DFT results

rhombohedral C4Ti7W [R3m, rhombohedral], neutral carbon self-interstitial, 24-atom supercell, elemental reference states; r2SCAN meta-GGA; formation energy -2.35 eV
hexagonal CdSe3Zn2 [P63mc, hexagonal], neutral missing zinc atom (site 2 of 2), 48-atom supercell, elemental reference states; DFT (PBEsol); formation energy 3.13 eV
monoclinic C5Nb2Ta3 [C2/m, monoclinic], neutral antisite tantalum on the niobium sublattice, 30-atom supercell, elemental reference states; MACE-MPA-0 (machine-learned potential); formation energy -0.17 eV
hexagonal C2SiTa [P63mc, hexagonal], neutral missing carbon atom (next to 3 Si and 1 Ta), 32-atom supercell, elemental reference states; PET-OMAD-S (machine-learned potential); formation energy 1.65 eV